DFT results

ordered Hf0.5Zr1.5CN [No. 65] (superlattice, 1/1 stacking) was studied in BLYP (remark: doubtful: it includes the strain energy of another functional's geometry), where its E_form equals -1.5 eV atom⁻¹. Within PET-OMat-S (machine-learned potential), Co2AgZn [No. 12] is found to have an E_form of 0.2 eV atom⁻¹. HfV2TiSi8 [Amm2] was studied in DFT-PBEsol, where its E_form equals -0.5 eV atom⁻¹. Within DFT-PBEsol, ordered HgTe0.25S0.25Se0.5 [No. 156] (superlattice, 2/2 stacking) is found to have an E_form of -0.2 eV atom⁻¹. Within DFT-PBE, ordered Al0.5Ga0.5P0.5Sb0.5 [No. 6] (superlattice, 1/1 stacking) is found to have an E_form of -0.3 eV atom⁻¹. Within PET-OMAD-S (machine-learned potential), KSnP [No. 186] is found to have an E_form of -0.4 eV atom⁻¹. Within MACE-MPA-0 (machine-learned potential), Hf2CoP [No. 11] is found to have an E_form of -0.9 eV atom⁻¹. Within DFT-r2SCAN, TiTaNbC3 [P3m1] is found to have an E_form of -0.9 eV atom⁻¹. Within SevenNet-l3i5 (machine-learned potential), ordered CoNiSi1.5Ge0.5 [No. 1] (superlattice, 2/2 stacking) (remark: doubtful: it relaxed to a cell whose proportions differ from the given one's by over 8%) is found to have an E_form of -0.5 eV atom⁻¹. SnMoNi6 [No. 11] (superlattice, 2/2 stacking) was studied in DFT-PBE (remark: doubtful: it includes the strain energy of another functional's geometry), where its E_form equals -0.1 eV atom⁻¹. Within DFT (LDA), WO3 [No. 129] (remark: doubtful: it includes the strain energy of another functional's geometry) is found to have an E_form of -2.5 eV atom⁻¹. When WO3 (P21/c) is measured, the formation enthalpy is -195.7 kcal/mol (298 K). A freestanding sheet of InS was studied in DFT (LDA) (remark: doubtful: it includes the strain energy of another functional's geometry), where its E_form equals -0.6 eV atom⁻¹. Within DFT-PBEsol, ZnSnSbAs [I212121] (1 + 1 superlattice) is found to have an E_form of -0.1 eV atom⁻¹. Within revPBE, Ba2ZnMoO6 [No. 225] (remark: doubtful: it includes the strain energy of another functional's geometry) is found to have an E_form of -2.1 eV atom⁻¹. A freestanding sheet of WSe2 was studied in DFT (LDA), where its E_form equals -0.6 eV atom⁻¹. Within DFT-PBEsol, KLiTaNbO6 [R3] (1 + 1 superlattice) is found to have an E_form of -2.6 eV atom⁻¹. Within DFT-r2SCAN, Ni2SnBi [No. 164] (superlattice, 2/2 stacking) is found to have an E_form of -0.1 eV atom⁻¹. Within DFT (LDA), LuAuGe [No. 186] is found to have an E_form of -0.8 eV atom⁻¹. Within DFT-PBEsol, ordered Zr0.5Ti0.5Ge [No. 51] is found to have an E_form of -0.6 eV atom⁻¹. AgAuCu2Sn2 [No. 123] (superlattice, 2/2 stacking) was studied in DFT-PBEsol, where its E_form equals -0.1 eV atom⁻¹. Fe2Co2NiPt [P4mm] (2 + 2 superlattice) was studied in DFT-PBEsol, where its E_form equals 0.0 eV atom⁻¹. CsTaSe3 [No. 186] was studied in rSCAN (remark: doubtful: it includes the strain energy of another functional's geometry), where its E_form equals -1.2 eV atom⁻¹. HfSnCO [R3m] was studied in DFT-PBEsol, where its E_form equals -1.2 eV atom⁻¹. NiPt2 [No. 225] was studied in DFT-PBEsol, where its E_form equals 0.3 eV atom⁻¹. ordered Mo0.5W0.5SiC2 [No. 156] (superlattice, 2/2 stacking) was studied in DFT (LDA), where its E_form equals 0.3 eV atom⁻¹. ordered TiZrSi0.5Ge0.5 [No. 12] (superlattice, 2/2 stacking) was studied in DFT-r2SCAN, where its E_form equals -0.7 eV atom⁻¹. Within MACE-MPA-0 (machine-learned potential), ordered K0.5Na0.5HO [No. 6] is found to have an E_form of -1.4 eV atom⁻¹. Within DFT (LDA), HfZrTaNbSe8 [Pm] (2 + 2 superlattice) (remark: doubtful: it includes the strain energy of another functional's geometry) is found to have an E_form of -1.1 eV atom⁻¹. ordered ScTa0.5Nb0.5Ru2 [No. 123] (superlattice, 1/1 stacking) was studied in DFT-PBEsol, where its E_form equals -0.6 eV atom⁻¹. Ag3Au3InSn [No. 187] (superlattice, 1/1 stacking) was studied in DFT (LDA) (remark: doubtful: it includes the strain energy of another functional's geometry), where its E_form equals -0.1 eV atom⁻¹. ordered Ta0.5Nb0.5WS2Se2 [No. 6] (superlattice, 2/2 stacking) was studied in r²SCAN+D3(BJ), where its E_form equals -0.9 eV atom⁻¹. Within PET-OMAD-S (machine-learned potential), PdIr [No. 187] (superlattice, 1/1 stacking) is found to have an E_form of 0.2 eV atom⁻¹.